crystal  symmetry  case  method  remark  result
intermetallic CoPt3Ni4  P4/mmm  -  EAM (force field)  -  lowest optical phonon frequency at Γ (imaginary shown as negative) 52.02 cm^-1
intermetallic Au7Mn2  P-31m  -  SevenNet-l3i5 (machine-learned potential)  not the ground state  lowest optical phonon frequency at Γ (imaginary shown as negative) 24.87 cm^-1
ordered Mg0.25Cd0.5Zn0.25Te  P-42m  -  GGA-PBEsol  -  lowest optical phonon frequency at Γ (imaginary shown as negative) 36.40 cm^-1
intermetallic TaCu  P2_1/m  -  HSE  -  lowest optical phonon frequency at Γ (imaginary shown as negative) 86.08 cm^-1
hafnium tungsten oxide Hf3WO8  P-4m2  -  SevenNet-0 (machine-learned potential)  -  lowest optical phonon frequency at Γ (imaginary shown as negative) 20.45 cm^-1
Fe8RuNi  P3m1  -  PET-OMat-S (machine-learned potential)  -  lowest optical phonon frequency at Γ (imaginary shown as negative) 54.61 cm^-1
europium magnesium germanide EuMg2Ge2  I4/mmm  -  PET-OMat-S (machine-learned potential)  -  lowest optical phonon frequency at Γ (imaginary shown as negative) 79.18 cm^-1
cesium vanadium chloride CsVCl6  F-43m  -  SevenNet-0 (machine-learned potential)  -  lowest optical phonon frequency at Γ (imaginary shown as negative) 37.54 cm^-1
potassium zirconium oxide KZr3O6  Cm  -  SevenNet-l3i5 (machine-learned potential)  -  lowest optical phonon frequency at Γ (imaginary shown as negative) 76.64 cm^-1
magnesium titanium trioxide (MgTiO3)  Cmcm  -  GGA-PBEsol  doubtful: two programs disagree under PBEsol  lowest optical phonon frequency at Γ (imaginary shown as negative) -69.73 cm^-1
C4H7BrINS2  Cc  12 GPa  r2SCAN+D3(BJ)  -  lowest optical phonon frequency at Γ (imaginary shown as negative) 48.66 cm^-1
lithium silver hafnium telluride LiAg3HfTe4  P-43m  -  r²SCAN  -  lowest optical phonon frequency at Γ (imaginary shown as negative) 34.85 cm^-1
lanthanum rhodium selenide La3RhSe2  I4/mmm  -  GGA-PBEsol  -  lowest optical phonon frequency at Γ (imaginary shown as negative) 53.18 cm^-1
ordered Ta0.375Nb0.625  R32  -  MACE-MPA-0 (machine-learned potential)  -  lowest optical phonon frequency at Γ (imaginary shown as negative) 78.35 cm^-1
HfZrTi2Pd4Cu4Ga4  I-42m  -  PET-OMat-S (machine-learned potential)  -  lowest optical phonon frequency at Γ (imaginary shown as negative) 16.30 cm^-1
ordered Hf0.5Zr0.5  P-6m2  -  r²SCAN  -  lowest optical phonon frequency at Γ (imaginary shown as negative) 93.15 cm^-1
GaAuTeSe  P4mm  -  SevenNet-l3i5 (machine-learned potential)  -  lowest optical phonon frequency at Γ (imaginary shown as negative) -65.43 cm^-1
NiAs-type titanium monoantimonide  P6_3/mmc  -  HSE  -  lowest optical phonon frequency at Γ (imaginary shown as negative) 146.3 cm^-1
Li4Cl2IBr  I-4  -  PET-OMAD-S+D3(BJ) (machine-learned potential)  -  lowest optical phonon frequency at Γ (imaginary shown as negative) 59.41 cm^-1
molybdenum tungsten carbide MoW2C  Cmcm  -  PET-OMat-S (machine-learned potential)  -  lowest optical phonon frequency at Γ (imaginary shown as negative) 81.33 cm^-1
Ti4FeRh  P4/mmm  -  PET-OMat-S (machine-learned potential)  -  lowest optical phonon frequency at Γ (imaginary shown as negative) 104.6 cm^-1
TaHf5GeC3  P3m1  -  MACE-MPA-0 (machine-learned potential)  -  lowest optical phonon frequency at Γ (imaginary shown as negative) -45.37 cm^-1
intermetallic Zr4W  I4/m  -  PET-OMat-S (machine-learned potential)  -  lowest optical phonon frequency at Γ (imaginary shown as negative) 68.64 cm^-1
intermetallic ScTa2Ga4  I4/mmm  -  HSEsol  -  lowest optical phonon frequency at Γ (imaginary shown as negative) 85.47 cm^-1
intermetallic Mn4FePd3  Pmmm  -  SevenNet-l3i5 (machine-learned potential)  -  lowest optical phonon frequency at Γ (imaginary shown as negative) -93.41 cm^-1
intermetallic LiTiPtGa  F-43m  -  GGA-PBEsol  -  lowest optical phonon frequency at Γ (imaginary shown as negative) 177.2 cm^-1; ε∞ (isotropic average) 20.23; E_onset (α = 10 μm⁻¹) 1.592 eV; reflectance at 589 nm 67.16 %; refractive index n (λ = 589 nm) 4.419; imaginary part of the refractive index at 589 nm 4.945
stannic sulfide (SnS2)  -  2D slab, -1.2% equibiaxial in-plane strain  r²SCAN  -  lowest optical phonon frequency at Γ (imaginary shown as negative) 200.2 cm^-1
titanium tungsten carbide Ti2W2C3  R-3m  -  PET-OMat-S (machine-learned potential)  -  lowest optical phonon frequency at Γ (imaginary shown as negative) 62.40 cm^-1
Ga2Ir2Fe2NbZr  P-4m2  -  MACE-MPA-0 (machine-learned potential)  -  lowest optical phonon frequency at Γ (imaginary shown as negative) 73.31 cm^-1
δ-titanium(II) hydride  -  under uniaxial strain of +2% in the [110] direction  PET-MAD-S 1.6 (machine-learned potential)  -  lowest optical phonon frequency at Γ (imaginary shown as negative) 1125 cm^-1
Pb5SnSeTe5  Cm  -  PET-OMAD-S (machine-learned potential)  -  lowest optical phonon frequency at Γ (imaginary shown as negative) 29.55 cm^-1
La6GeBi2  Amm2  -  SevenNet-0 (machine-learned potential)  doubtful  lowest optical phonon frequency at Γ (imaginary shown as negative) 27.87 cm^-1